DFT results

otherwise bare amorphous Al$_2$O$_3$ slab carrying 14.4 adsorbed HCl per nm², 1.11 nm² slab cell by HSE06//r2SCAN+rVV10 (remark: a rebuilt layer, which a real surface needn't reach; one patch of a glass that a learned potential made) => shift of the vacuum level from the unmodified surface (against the potential deep in the slab) 1.76 eV
GaN(10$\bar{1}$0) terminated by one OH per top Ga and one H per top N, after OH→Br substitution of 2.0 per nm², 0.99 nm² slab cell by RPBE//r2SCAN+rVV10 => shift of the vacuum level from the unmodified surface (against the potential deep in the slab) 0.47 eV
Ge(111) with a full H monolayer, one per outermost Ge, plus 21.7 adsorbed O per nm², 1.25 nm² slab cell by rev-vdW-DF2//r2SCAN+rVV10 (remark: a rebuilt layer, which a real surface needn't reach; r2SCAN+rVV10 missed its lab check on level shifts) => shift of the vacuum level from the unmodified surface (against the potential deep in the slab) 1.44 eV
hydroxylated monoclinic ZrO2(-111), with 4.5 bridging OH per nm², after adsorbing 3.0 HCl per nm², 1.33 nm² cell by r2SCAN+rVV10 (remark: a rebuilt layer, which a real surface needn't reach) => shift of the vacuum level from the unmodified surface (against the potential deep in the slab) 1.02 eV